* Cs₂Cu₂ThS₄ (Pnnm): HSE calculated band gap 2.88 eV
* YAG (Y₃Al₅O₁₂): SCAN calculated band gap 5.08 eV [experiment: band gap = 6.5 eV (garnet, 298 K)]
* AcTaO₄ (C2/c): r²SCAN calculated band gap 4.77 eV
* ordered CsTe₀.₇₅Se₀.₂₅ (Cmmm): G0W0 with spin-orbit coupling calculated band gap 1.87 eV